Zr3S2Se3Te (Cm), sheet, 1 layer; mBEEF; ionization potential: 5.61 eV
elpasolite-type Cs$_{2}$NaAlF$_{6}$, (110) slab, 6.1 Å film; PBEsol+D3; ionization potential: 6.60 eV
InAl$_{2}$AsSb$_{2}$ (Imm2, orthorhombic), (010) slab, 12.9 Å film; r²SCAN; ionization potential: 5.14 eV
HgS (Pmmn, orthorhombic), (100) slab, 8.4 Å film; r²SCAN; ionization potential: 6.00 eV [measured: HgS (phase not stated): ionisation energy 5.9 eV (photoelectric threshold)]